DFT results

| formula | space group | functional | bulk modulus B0 [GPa] | measured |
|---|---|---|---|---|
| Sc2BeGeSi | Cmmm | DFT (r2SCAN) | 102 | - |
| TiO2(B) | C2/m | r²SCAN+rVV10 | 203 | TiO2 (tetragonal): bulk modulus = 215 GPa (single crystal, adiabatic, ultrasonic) |
| hexagonal perovskite RbNiCl3 | - | r²SCAN+rVV10 | 24 | - |
| TiFeBC | Cmcm | DFT (r2SCAN) | 220 | - |
| rhombohedral KBiTe2 | R-3m | r²SCAN+rVV10 | 30 | - |
| monoclinic BaTaO2F3 | P21 | r²SCAN+rVV10 | 56 | - |
| tetragonal BaPb2F6 | I4/mmm | DFT (r2SCAN) | 71 | - |
| m-Li2ZrO3 | - | DFT (r2SCAN) | 110 | - |
| orthorhombic Pr2Fe3B12 | Pmm2 | DFT-PBE | 202 | - |
| rhombohedral Zr2CoAl3 | R-3m | DFT (r2SCAN) | 125 | - |
| U3O8 | Cmmm | r²SCAN+U | 182 | - |
| tetragonal V2MnRu4Sn | P4/mmm | DFT (r2SCAN) | 226 | - |